DFT results

| formula | symmetry | system | theory | remark | result |
|---|---|---|---|---|---|
| triclinic AgPRb₂S₄ | P1̄ | (100) surface plane, d_slab = 11.5 Å | rev-vdW-DF2 | - | E_vac − E_CBM 2.08 eV |
| cubic CaScZn₄ | F4̄3m | - | r2SCAN-L | - | average DOS within approximately ±0.4 eV of the Fermi level 0.536 states/eV per atom |
| cubic Rh₃Ti | Pm3̄m | Pb at the Ti position, 1/8 substitution | r²SCAN | - | lattice constant a 3.842 Å; mean dopant–neighbour distance over the 12 closest atoms 2.783 Å; relative change in mean atomic volume 1.697 % |
| monoclinic As₅Mg₃Sb | Cc | - | SOGGA | doubtful: it includes the strain energy of another functional's geometry | mixing enthalpy with respect to Cmce MgSb₂ and Cmce MgAs₂ 12.94 meV/atom |
| Fe4CoSi | - | (101) film, about 11 Å thick (on the ordered crystal's own axes), with Mn for the outermost Fe | GGA-PBEsol | - | average nearest-neighbor distance 2.396 Å; vertical distance between the top and bottom atoms 9.900 Å; substituent–host NN distance in the slab 2.437 Å |
| tetragonal CCo₂MnSn | P4/mmm | Pd at the Co position, 1/12 substitution | HSE12 | - | average DOS within approximately ±0.4 eV of the Fermi level 0.244 states/eV per atom; DOS spin polarization near EF 10.87 %; total spin moment per cell 33.1 Bohr magnetons; max. atomic spin moment ms 3.161 Bohr magnetons |
| orthorhombic BrCl | Cmcm | - | r2SCAN+D3(BJ) | - | electron band mass 1.41 mₑ |
| monoclinic ordered Si₀.₅Sn₀.₅ | Pm | Bi at the Sn position (site 3 of 6), 1/12 substitution | MACE-MPA-0 (machine-learned potential) | - | substitutional energy 0.45 eV |
| trigonal AlCuMg₃PtY₃ | P3 | neutral Al antisite on the Mg site, 27-atom supercell | HSE | - | average DOS within approximately ±0.4 eV of the Fermi level 0.523 states/eV per atom |
| rhombohedral CdSe₃Te₄Zn₆ | R3m | neutral Te vacancy (site 4 of 4), relative to the pure elements, supercell of 42 atoms | r²SCAN | - | E_form 3.37 eV |
| Mg3ZnO4 | Imm2 | neutral Zn vacancy, 32-atom cell | ωB97X | doubtful: the moment doesn't fit the electron count, so bands are partly filled on this k-mesh | theoretical maximum gap around the Fermi energy 3.697 eV; theoretical E_LUMO − E_HOMO 0.000 eV; total spin moment per cell 1.25 Bohr magnetons; max. atomic spin moment ms 0.477 Bohr magnetons |
| hexagonal AgAlZr | P6₃/mmc | (112̄0) surface plane, d_slab = 4.5 Å | MS0 | - | average DOS within approximately ±0.2 eV of the Fermi level 0.909 states/eV per atom |
| cubic Co₃Si | Fm3̄m | neutral Si antisite on the Co site (next to 4 Co and 4 Si), 32-atom supercell | LDA | - | average DOS within approximately ±0.4 eV of the Fermi level 1.302 states/eV per atom; DOS spin polarization near EF -52.37 %; total spin moment per cell 21.41 Bohr magnetons; max. atomic spin moment ms 1.321 Bohr magnetons |
| orthorhombic HfNiSc | Pnma | - | GGA-PBEsol | - | K0 109 GPa |
| orthorhombic C₃Ge₂Si₃ | Amm2 | neutral Si antisite on the C site (site 2 of 2), relative to the pure elements, supercell of 32 atoms | GGA-PBEsol | - | E_form 0.47 eV |
| SrAu2AgZn2 | P-3m1 | (11-20) surface, 6.7 Å film | SevenNet-l3i5 (machine-learned potential) | - | E_surf 0.59 J m⁻² |